Task: estimate the HSE06 result for Ge1 Pb1 in Imm2, no. 44 (at the lattice parameters of SnGe).
Answer: calculated VBM–CBM gap 0.00 eV